monoclinic TiV₂Se₆ (#12), sheet, layer number N = 1 by r²SCAN+D3(BJ) -> N(E) within ~0.2 eV of EF 0.290 states/eV per atom, spin polarization near the Fermi level 65.87 %, largest on-site spin moment 1.350 μB
tetragonal Ta₃Te₂ (#139) by r²SCAN+D3(BJ) -> N(E) within ~0.2 eV of EF 0.455 states/eV per atom
MgB₂, (10-11) film, ~11 Å thick, outermost Mg replaced by Al by hybrid DFT (HSE06) -> N(E) within ~0.2 eV of EF 0.179 states/eV per atom
orthorhombic ScRhGe(010) surface (#62), 4.1 Å thick film by EV93 -> N(E) within ~0.2 eV of EF 0.822 states/eV per atom
hexagonal YPd₂Sn(101̄0) surface (#194), 7.8 Å thick film by HISS -> N(E) within ~0.2 eV of EF 0.575 states/eV per atom
trigonal Pt₃Pd₂Zn₄(101̄0) surface (#164), 11.1 Å thick film by DFT-PBEsol -> N(E) within ~0.2 eV of EF 0.388 states/eV per atom
rhombohedral Hf₃ZrN₃ (#160) by DFT (r2SCAN) (remark: doubtful: the average over energy may be far from the value at the Fermi level itself, and can even change the other way) -> N(E) within ~0.2 eV of EF 0.570 states/eV per atom
Zr3RuO (Cmcm), (110) surface, 6.3 Å film by hybrid DFT (HSE06) -> N(E) within ~0.2 eV of EF 0.348 states/eV per atom
Sc4STe5 (C2/m) by DFT (LDA) -> N(E) within ~0.2 eV of EF 0.239 states/eV per atom
tetragonal Y₅PdIn₄ (#123) by DFT (r2SCAN) -> N(E) within ~0.2 eV of EF 0.516 states/eV per atom
Sc7Ge2Te2 (Imm2), (010) surface, 20.6 Å film by r²SCAN+rVV10 -> N(E) within ~0.2 eV of EF 0.919 states/eV per atom
orthorhombic NiAuSn₂(100) surface (#59), 7.7 Å thick film by mTASK -> N(E) within ~0.2 eV of EF 0.452 states/eV per atom
Rh₂Ni₃, (001) film, parent-cubic {110} orientation, thickness of about 13 Å, with replacement of the outermost nickel by copper by vdW-DF-cx -> N(E) within ~0.2 eV of EF 1.665 states/eV per atom, spin polarization near the Fermi level -0.88 %, largest on-site spin moment 0.384 μB
orthorhombic MnFe₄(001) surface (#69), 9.9 Å thick film by DFT (r2SCAN) -> N(E) within ~0.2 eV of EF 0.830 states/eV per atom, spin polarization near the Fermi level -19.47 %, largest on-site spin moment 2.923 μB
Sc2Ag2Al (Cmmm) by r²SCAN-L -> N(E) within ~0.2 eV of EF 0.825 states/eV per atom
rhombohedral MnFe₃Co₃(112̄0) surface (#160), 3.7 Å thick film by DFT (r2SCAN) -> N(E) within ~0.2 eV of EF 0.612 states/eV per atom, spin polarization near the Fermi level -66.96 %, largest on-site spin moment 4.117 μB
cubic BaNiSn(001) surface (#198), 3.4 Å thick film by DFT-PBEsol (remark: doubtful) -> N(E) within ~0.2 eV of EF 1.148 states/eV per atom
Nb5Te4 (I4/m), (101) surface, 13.7 Å film by hybrid DFT (HSE06) -> N(E) within ~0.2 eV of EF 0.386 states/eV per atom
rhombohedral MnFe₂Ni₂(0001) surface (#166), 12.0 Å thick film by r²SCAN+rVV10 -> N(E) within ~0.2 eV of EF 0.804 states/eV per atom, spin polarization near the Fermi level -63.31 %, largest on-site spin moment 3.732 μB
tetragonal Fe₅Pt₂Pd₂Ni (#99) by DFT-PBEsol -> N(E) within ~0.2 eV of EF 0.678 states/eV per atom, spin polarization near the Fermi level -48.89 %, G_Hill 100.6 GPa, aggregate Young's modulus Y (VRH) 260.8 GPa, elastic tensor component C11 411.9 GPa, elastic tensor component C12 75.72 GPa
InPd₄Sb₃, (010) film, roughly 11 angstroms thick, using the ordered phase's crystallographic axes by DFT (r2SCAN) (remark: doubtful: this method may have relaxed the cell to another structure than the given one) -> N(E) within ~0.2 eV of EF 0.564 states/eV per atom
monoclinic Au₂Cu₈Si(100) surface (#12), 19.0 Å thick film by DFT (LDA) (remark: doubtful) -> N(E) within ~0.2 eV of EF 0.281 states/eV per atom
orthorhombic TaNb₂Ru₅(100) surface (#55), 13.5 Å thick film by DFT (r2SCAN) -> N(E) within ~0.2 eV of EF 0.611 states/eV per atom
HfCoSi (Pnma), (001) surface, 7.0 Å film by hybrid DFT (HSE06) -> N(E) within ~0.2 eV of EF 0.728 states/eV per atom
tetragonal TiVCrMn(110) surface (#99), 4.1 Å thick film by hybrid DFT (HSE06) (remark: doubtful: a missing or small moment may come from starting with too little spin, or none) -> N(E) within ~0.2 eV of EF 0.871 states/eV per atom
orthorhombic Zr₂Co₃Si₄(110) surface (#64), 9.6 Å thick film by HSE12 -> N(E) within ~0.2 eV of EF 0.316 states/eV per atom
ScCoC₂, (100) film, ~12 Å thick, outermost Co replaced by Ir by DFT (r2SCAN) -> N(E) within ~0.2 eV of EF 0.273 states/eV per atom
tetragonal Y₂Ag₂Sn(100) surface (#127), 15.2 Å thick film by DFT (r2SCAN) -> N(E) within ~0.2 eV of EF 0.717 states/eV per atom
orthorhombic Pd₅Te(010) surface (#65), 11.5 Å thick film by hybrid DFT (HSE06) -> N(E) within ~0.2 eV of EF 0.388 states/eV per atom
ScIrGa2, (110) film, about 8 Å thick (on the ordered crystal's own axes) by mBEEF -> N(E) within ~0.2 eV of EF 0.585 states/eV per atom
tetragonal Ta₃B₂(101) surface (#127), 7.2 Å thick film by DFT (r2SCAN) -> N(E) within ~0.2 eV of EF 0.433 states/eV per atom
Pt6Ni5P (Immm), (001) surface, 17.2 Å film by hybrid DFT (HSE06) -> N(E) within ~0.2 eV of EF 0.297 states/eV per atom, spin polarization near the Fermi level -22.67 %, largest on-site spin moment 1.450 μB